First-principles data

melt-quenched amorphous Zr29Y27Cu22Ti22
functional: DFT-r2SCAN
remark: a learned potential made the glass; this method failed its lab check
total thermal conductivity (600 K): 8.08 W/(m K)

melt-quenched amorphous Zr67Ni26Al7
functional: DFT-r2SCAN
remark: a learned potential made the glass; this method failed its lab check
total thermal conductivity (600 K): 9.60 W/(m K)

melt-quenched amorphous W76B24
functional: DFT-r2SCAN
remark: a learned potential made the glass; this method failed its lab check
total thermal conductivity (600 K): 9.97 W/(m K)

melt-quenched amorphous Ti39Zr32W29
functional: DFT-r2SCAN
remark: a learned potential made the glass; some cells are partly ordered; this method failed its lab check
total thermal conductivity (600 K): 10.6 W/(m K)

melt-quenched amorphous Ni51Cu30P19
functional: DFT-r2SCAN
remark: a learned potential made the glass; this method failed its lab check
total thermal conductivity (100 K): 2.43 W/(m K)
total thermal conductivity (150 K): 3.45 W/(m K)
total thermal conductivity (200 K): 4.40 W/(m K)
total thermal conductivity (250 K): 5.34 W/(m K)
total thermal conductivity (400 K): 8.15 W/(m K)
total thermal conductivity (500 K): 10.0 W/(m K)

melt-quenched amorphous Zr59Ta34Ni7
functional: DFT-r2SCAN
remark: a learned potential made the glass; this method failed its lab check
total thermal conductivity (100 K): 2.15 W/(m K)
total thermal conductivity (150 K): 3.07 W/(m K)
total thermal conductivity (200 K): 3.96 W/(m K)
total thermal conductivity (250 K): 4.85 W/(m K)
total thermal conductivity (400 K): 7.51 W/(m K)
total thermal conductivity (500 K): 9.30 W/(m K)

melt-quenched amorphous Mo63Si37
functional: DFT-r2SCAN
remark: a learned potential made the glass; this method failed its lab check
total thermal conductivity (600 K): 9.58 W/(m K)

melt-quenched amorphous Hf70Cu30
functional: DFT-r2SCAN
remark: a learned potential made the glass; this method failed its lab check
total thermal conductivity (600 K): 8.65 W/(m K)

amorphous W62B38
functional: DFT-r2SCAN
remark: a learned potential made the glass; this method failed its lab check
total thermal conductivity (600 K): 9.71 W/(m K)

melt-quenched amorphous Zr63Ta37
functional: DFT-r2SCAN
remark: a learned potential made the glass; some cells are partly ordered; this method failed its lab check
total thermal conductivity (100 K): 2.24 W/(m K)
total thermal conductivity (150 K): 3.20 W/(m K)
total thermal conductivity (200 K): 4.12 W/(m K)
total thermal conductivity (250 K): 5.05 W/(m K)
total thermal conductivity (400 K): 7.85 W/(m K)
total thermal conductivity (500 K): 9.75 W/(m K)

amorphous Zr64Si36
functional: DFT-r2SCAN
remark: a learned potential made the glass; this method failed its lab check
total thermal conductivity (600 K): 7.57 W/(m K)

amorphous Al90La10
functional: DFT-r2SCAN
remark: a learned potential made the glass; this method failed its lab check
total thermal conductivity (600 K): 25.6 W/(m K)